| formula | case | functional | remark | result |
|---|---|---|---|---|
| hydroxyl-covered (0001) face of hexagonal La2O3 with an areal density of 10.0 OH nm⁻² | reaction OH* + H2O2 → OOH* + H2O (surface group's replacement), in-plane supercell area 1.20 nm² | transition-state theory on r2SCAN+rVV10 | not checked against measurements; a higher saddle may lie on the way; the barrier may be largely the molecule's release from another site; the product isn't quite the equation's; the products lie above the transition state | log10 of the rate constant of crossing the barrier in s⁻¹ (from the adsorbed state, 100 °C) 7.6; log10 of the rate constant of crossing the barrier in s⁻¹ (from the adsorbed state, 200 °C) 8.8; log10 of the rate constant of crossing the barrier in s⁻¹ (from the adsorbed state, 300 °C) 9.5; log10 of the rate constant of crossing the barrier in s⁻¹ (from the adsorbed state, 400 °C) 10.1 |
| α-cristobalite SiO2(101) with 4.9 Q3 silanols (single Si-OH) per nm² | reaction O-Mn(EtCp)* + N2H4 → O-Mn(NHNH2)* + EtCpH (co-reactant's ligand exchange; following O-H* + Mn(EtCp)2 → O-Mn(EtCp)* + EtCpH; the grafted Mn is bonded to one O and one OH of the surface), in-plane supercell area 1.63 nm² | transition-state theory on HSE06-D3(BJ)//r2SCAN+rVV10 | r2SCAN+rVV10 missed its lab check on barriers; the products lie above the transition state | log10 of the rate constant of crossing the barrier in s⁻¹ (from the adsorbed state, 300 °C) 3.9; log10 of the rate constant of crossing the barrier in s⁻¹ (from the adsorbed state, 400 °C) 5.1 |